Simulation summary

compound & symmetry & system & functional & remark & ΔH$_{f}$ [eV per atom] \\
\hline
Cs$_{4}$CaPbSn$_{2}$Br$_{12}$ & I4/mmm & - & PET-OMAD-S (machine-learned potential) & - & -1.54 \\
HfS$_{3}$ & P2$_{1}$/m & - & GGA-PBE & doubtful: it includes the strain energy of another functional's geometry & -1.25 \\
Fe$_{2}$PtPd & Cmmm & - & LDA & doubtful: it includes the strain energy of another functional's geometry & -0.09 \\
SnPtSSe3 & C2/m & - & LDA & doubtful: it includes the strain energy of another functional's geometry & -0.40 \\
Hf$_{4}$Al$_{2}$CN & P-3m1 & - & PET-OMat-S (machine-learned potential) & - & -0.92 \\
ScAlN2 & R-3m & - & SCAN & doubtful: it includes the strain energy of another functional's geometry & -1.79 \\
ZrPbPBr & Pmn21 & sheet, 1 layer & optB88-vdW & doubtful: it includes the strain energy of another functional's geometry & -0.75 \\
MoPI & P63mc & - & r²SCAN+D3(BJ) & - & -0.09 \\
CaAl$_{2}$Ge$_{2}$ & P-3m1 & - & GGA-PBEsol & doubtful: it includes the strain energy of another functional's geometry & -0.40 \\
Zn$_{3}$CdHg$_{2}$S$_{6}$ & P1 & - & r²SCAN & - & -0.68 \\
Sn$_{3}$GeSi$_{8}$ & C2 & - & LDA & doubtful: it relaxed to a cell whose proportions differ from the given one's by over 8% & 0.11 \\
Ti$_{3}$VCo$_{8}$Sn$_{4}$ & Pm-3m & - & WC & doubtful: it includes the strain energy of another functional's geometry & -0.35 \\
InGaO$_{3}$ & R3c & - & MACE-MPA-0+D3(BJ) (machine-learned potential) & - & -1.92 \\
HfSi$_{2}$N$_{4}$ & R3m & - & PET-OMAD-S (machine-learned potential) & - & -1.11 \\
Nb5Se2S2 & C2/m & - & LAK & doubtful: it includes the strain energy of another functional's geometry & -0.77 \\
CoNi2SiGe5 & Imm2 & - & LDA & doubtful: it includes the strain energy of another functional's geometry & -0.26 \\
CdMg$_{3}$Se$_{4}$ & P-43m & - & r²SCAN+D3(BJ) & doubtful: it includes the strain energy of another functional's geometry & -1.27 \\
In$_{2}$Ga$_{2}$SSe$_{3}$ & P3m1 & - & PBE+D3(BJ) & - & -0.52 \\
Sb$_{2}$Se$_{3}$ & Pnma & two-dimensional (2D) nanosheet, 1-layer & r²SCAN+rVV10 & doubtful: it includes the strain energy of another functional's geometry & -0.17 \\
LiAgTa$_{2}$O$_{6}$ & R32 & - & SevenNet-l3i5 (machine-learned potential) & - & -2.32 \\
Rb$_{4}$IrCuC$_{4}$ & P-3m1 & - & GGA-PBEsol & - & 0.24 \\
ScLaBiAlO6 & R3 & - & GGA-PBE & doubtful: it includes the strain energy of another functional's geometry & -2.74 \\
Ti$_{2}$NO & R-3m & - & GGA-PBEsol & - & -2.32 \\
Li4B2O5 & C2/c & - & PBE+D3(BJ) & doubtful: it includes the strain energy of another functional's geometry & -2.34 \\